Computed values

WBeO₄ (space group P2/c) by DFT-r2SCAN -> calculated density 6.78 g/cm³, signed distance to the hull of all other phases (positive above) 138 meV per atom, cohesive energy per atom 6.25 eV/atom
Bi2FeGaO6 (space group Pc), (011) surface by r²SCAN+U -> γ_surf 0.74 J/m2
VNi₃Te₄ (space group P4̄3m) by DFT-r2SCAN -> K0 43 GPa
TiV7 (space group R-3m) by DFT-r2SCAN -> volume per atom 14.1 A^3/atom
TaTi₅C₆ (space group C2/m) by PBEsol+DMFT at 600 K with a fixed double counting, paramagnetic -> energy gap from paramagnetic DMFT 0.0 eV, effective mass enhancement from dynamical mean-field theory 1.06, Sommerfeld parameter γ per f.u. in dynamical mean-field theory (DMFT) 6.0 mJ/(mol K²), instantaneous local moment from dynamical mean-field theory 1.494 μB, long-time local moment from DMFT 0.06 μB
Pt₅SiSb (space group P4/mmm) by r²SCAN+rVV10 -> calculated density 16.73 g/cm³, cohesive energy per atom 5.90 eV/atom, total DOS at the Fermi energy 0.428 per eV per atom
Be₂Ti₃Si₃ (space group Cmcm), (010) surface by DFT-r2SCAN -> γ_surf 2.14 J/m2
anti-Ruddlesden-Popper Sr₄Sb₂O (space group I4/mmm) by AFQMC on cohesion (with the RPA's size correction) -> auxiliary-field QMC cohesive energy E_coh 3.92 eV/atom, relative correlation contribution to the cohesive energy 38.3 %
Al₁₀MgO₁₆ (space group R3m) by DFT-r2SCAN -> calculated density 3.64 g/cm³, signed distance to the hull of all other phases (positive above) 30 meV per atom, cohesive energy per atom 6.34 eV/atom
inverse trirutile WCr₂O₆ (space group P4₂/mnm) by r²SCAN+U+rVV10 -> formation enthalpy -2.33 eV/atom
La₃Ge (space group P4₂/n) by DFT-PBEsol -> K0 45 GPa
Rb₂SiS₃ (space group C2/m) by AFQMC on cohesion (with the RPA's size correction) -> auxiliary-field QMC cohesive energy E_coh 3.90 eV/atom, relative correlation contribution to the cohesive energy 35 %